SevenNet-l3i5 (machine-learned potential) gives Pt2PdCo5 (R3m) a K0 of 163 GPa. r2SCAN meta-GGA gives GaMgCr4 (P4/nmm) (on the lattice of Cr4AlGa) (remark: doubtful: the cells may be in different spin or electronic states, so their differences needn't come from the stated change) a K0 of 190 GPa. HSE06 hybrid DFT predicts that HgPd2MgSr (I-4m2) has a K0 of 62 GPa. DFT (PBEsol) gives NiAs-type NbS (P63/mmc) (started as NiAs type) a K0 of 200 GPa. MACE-MPA-0 (machine-learned potential) predicts that ScInN2 (Cm) has a K0 of 170 GPa. DFT (PBEsol) predicts that CdFeMn (Pnma) has a K0 of 96 GPa. PET-OMat-S (machine-learned potential) gives Pt3CuGe6 (R-3m) a K0 of 111 GPa. r2SCAN meta-GGA predicts that In5C3N (P63mc) has a K0 of 112 GPa.